Q: What does r2SCAN+D3(BJ) give for Ga4SSe3Te2 [R3m]?
A: The volume is 23 Å³ per atom.

Q: What does r2SCAN give for WFe2Ni [I4/mmm]?
A: The volume is 12 Å³ per atom.

Task: estimate the HSE06 result for Ba2TaSnO6 [P4/mmm, tetragonal] (+1.5% uniaxial strain parallel to [110]).
Answer: volume 15 Å³ per atom

Task: estimate the r2SCAN+rVV10 result for Rh5Cd [P4/mmm, tetragonal] (+2.4% uniaxial strain parallel to [110]).
Answer: volume 15 Å³ per atom